First-principles data

Zn(C2H5)2 adsorbed on Ir(111) precovered with 6.8 Cl per nm², 1.03 nm² cell
functional: rev-vdW-DF2
remark: an adsorbed state may be short-lived; it may split as it lands
shortest bond from adsorbate Zn to surface Ir: 2.57 Å
longest Zn-C bond length within the adsorbate: 2.08 Å
C-C bond length within the adsorbate: 1.51 Å